First-principles data

We ran r²SCAN+D3(BJ) on a neutral molybdenum vacancy (site 4 of 4) in Mo₄SSe₇ (space group P3m1) (36-atom host supercell, chemical potentials taken from the elemental phases) and found that its E_form is 5.88 eV.
When a neutral C interstitial in In3Te4 (space group Fd-3m) (28-atom cell, In-rich) is calculated with PET-OMat-S (machine-learned potential) (remark: doubtful: the cells may differ in a second way, such as a distortion that only some of them made, so their differences needn't come from the stated change), the E_form is 3.07 eV.
When a neutral C interstitial in TaNbCN (space group P3m1) (36-atom cell, from the pure elements) is calculated with MACE-MPA-0 (machine-learned potential), the E_form is 1.96 eV.
We ran PBEsol+D3(BJ) on a neutral Zn interstitial in MgCd2Zn3O6 (space group P3m1) (36-atom cell, from the pure elements) (remark: doubtful: it includes the strain energy of another functional's geometry) and found that its E_form is 0.91 eV.
We ran r²SCAN on a neutral carbon vacancy (site 3 of 4) in Zr₂Ta₅C₇ (space group P1̄) (28-atom host supercell, chemical potentials taken from the elemental phases) and found that its E_form is 0.78 eV.
When a neutral carbon vacancy (site 2 of 2) in 4H-silicon carbide (72-site supercell, μ_Si at the Si-rich limit) is calculated with r²SCAN+rVV10 (remark: doubtful: it includes the strain energy of another functional's geometry), the E_form is 4.51 eV.
We ran PBEsol on a neutral selenium vacancy in zinc-blende cadmium selenide (space group F4̄3m) (32-site supercell, μ_Se at the Se-rich limit) and found that its E_form is 2.97 eV.
When neutral interstitial germanium in BeGeAsP (space group Pm) (32-atom host supercell, chemical potentials taken from the elemental phases) is calculated with WC (remark: doubtful: it includes the strain energy of another functional's geometry), the E_form is 2.78 eV.
When a neutral tin vacancy (next to 5 S and 1 Se) in TiSn₃S₆Se₂ (space group Cm) (24-atom host supercell, chemical potentials taken from the elemental phases) is calculated with MACE-MPA-0+D3(BJ) (machine-learned potential), the E_form is 2.89 eV.
When a neutral gallium vacancy in Cu₂GaAlSe₄ (space group I4̄) (40-atom host supercell, chemical potentials taken from the elemental phases) is calculated with PBE (remark: doubtful: it includes the strain energy of another functional's geometry), the E_form is 2.12 eV.
We ran PBE on a neutral Se-on-S antisite in Pb2SSe (space group R-3m) (28-atom cell, from the pure elements) (remark: doubtful) and found that its E_form is -0.02 eV.
We ran PET-OMat-S+D3(BJ) (machine-learned potential) on a neutral silicon vacancy in SiO₂ (silica) (space group Fddd) (36-site supercell, μ_Si at the Si-rich limit) and found that its E_form is 15.95 eV.
We ran SevenNet-l3i5 (machine-learned potential) on a neutral oxygen vacancy (next to 3 Al) in In₂GaAlO₆ (space group P6̄m2) (30-atom host supercell, chemical potentials taken from the elemental phases) and found that its E_form is 6.33 eV.
When a neutral oxygen vacancy (3-fold site) in α-magnesium sulfate (36-atom host supercell, chemical potentials taken from the elemental phases) is calculated with LDA (remark: doubtful: it includes the strain energy of another functional's geometry), the E_form is 3.96 eV.
When a neutral nitrogen vacancy (site 1 of 6) in ScAl₅N₆ (space group Cm) (36-atom host supercell, chemical potentials taken from the elemental phases) is calculated with SevenNet-0 (machine-learned potential), the E_form is 5.13 eV.
We ran TPSS on a neutral titanium antisite on the hafnium site in HfTiN (space group Pmn2₁) (24-atom host supercell, chemical potentials taken from the elemental phases) (remark: doubtful: it includes the strain energy of another functional's geometry) and found that its E_form is 0.01 eV.